First-principles data

Calculations on the vacancy–Ti complex (V_Mg–Ti_Mg) in rock-salt magnesium monoxide (-1 charge state, S = 1/2, symmetry close to Cs) with r2SCAN on HSE06 geometries yield a net spin on all the Mg atoms of 0.01 electrons, a net spin on all the O atoms of 0.10 electrons and a net spin on all the Ti atoms of 0.89 electrons.